{"compound": "LaBi2O4F", "space_group": "P4/mmm", "method": "r2SCAN meta-GGA", "remark": "has imaginary modes", "electronic permittivity": 4.89, "refractive index": 2.21, "birefringence": 0.058, "reflectance below the gap": 0.142, "electronic polarisability [Å³ per formula unit]": 17.9, "highest polar longitudinal frequency [cm-1]": 539}
{"compound": "orthorhombic calcium scandate (CaSc2O4)", "space_group": "#62", "method": "r2SCAN meta-GGA", "Frohlich binding (hole) [meV]": 305, "Frohlich binding (electron) [meV]": 203}
{"compound": "tetragonal AgAlCd2Se4", "space_group": "#121", "method": "r²SCAN+rVV10 and r²SCAN", "remark": "signs depend on the cell's orientation", "piezoelectric stress coefficient (e14) [C/m²]": -0.29, "piezoelectric stress coefficient (e36) [C/m²]": -0.17}
{"compound": "MgAlCrS4", "space_group": "Imma", "system": "at 300 K", "method": "r2SCAN meta-GGA", "frequency below which heat is carried in 100 nm grains (50%) [cm-1]": 97, "frequency below which heat is carried in 100 nm grains (90%) [cm-1]": 256}